Crystal, Symmetry, Functional, Enthalpy of formation [eV per atom], measured
B2 ScAl, Pm-3m, r2SCAN, -0.47, -
YTiO3Cl, P4/nmm, r2SCAN, -3.20, -
beryllium dibromide, P42/nmc, rev-vdW-DF2, -1.01, BeBr2 (Ibam): formation enthalpy -353.7 kJ/mol (298 K)
CaAuN, P42/mmc, r2SCAN, -0.47, -
F12 P2 Pb1, P-4m2, r2SCAN+rVV10, -2.79, -
divanadium pentoxide, Pmna, r2SCAN+rVV10, -2.47, "V2O5 (orthorhombic, Pmmn): formation enthalpy -1551 kJ/mol (298 K)"
Li3 Pd2 Pt1, P-3m1, r2SCAN, -0.43, -
Be1 H2 S2, Fdd2, r2SCAN, -0.57, -
Bi2 In3, P-3m1, r2SCAN+rVV10, 0.05, -
rhombohedral potassium iodate, R3m, HSE06, -0.85, KIO3 (monoclinic): formation enthalpy -121.5 kcal/mol (298 K)
La1 Sb1 Te1, P4/nmm, r2SCAN, -1.48, -
Ir2BeB2, I4/mmm, r2SCAN, -0.16, -
Cu1 Ti3, P4/mmm, r2SCAN, -0.05, -
NaAgTe, Pnma, PBE, -0.55, -
As1 H1 Mg1 Sr1, P3m1, r2SCAN, -0.95, -
Mo1 S4 Ta1, Pm, r2SCAN, -1.08, -
Ca1 In2 Sn1, P4/mmm, r2SCAN, -0.41, -
LiMg2Sn2, P-3m1, r2SCAN, -0.11, -
La1 Rh1, P63/mmc, r2SCAN, -0.53, "La1 Rh1 (Cmcm): formation enthalpy -113 kJ/mol, or -0.584 eV/atom (298 K, high temperature calorimetry)"
Al1 F3 H1 K1, Cm, r2SCAN+rVV10, -2.81, -
Ba1 Bi1 Cu1 Sb1, I4/mmm, r2SCAN, -0.61, -
Hg1 In1 Nb3 Ti3, R3, PBEsol, -0.09, -
BaAg2Tl, Pmma, PBEsol, -0.25, -
Ga2 O5 Si1, P-1, PBE0, -2.29, -
As2 Li1 Pd2 Th1, P63/mmc, r2SCAN, -0.98, -
A15 Ta3Sb, -, r2SCAN, -0.16, -
H1 Sn1 Y1 Zn1, P3m1, r2SCAN, -0.52, -
As4 Ge2 Mg1 Zn1, I-4, r2SCAN+rVV10, -0.27, -
TlAlO2, Fd-3m, r2SCAN, -2.27, -
Bi3O2S2Cl, P4/nmm, r2SCAN+rVV10, -1.05, -
Li1 Mo1 Na1 O4, Imma, r2SCAN, -2.25, -
Hg4[B3O5(OH)]2·H2O, P1, r2SCAN, -1.73, -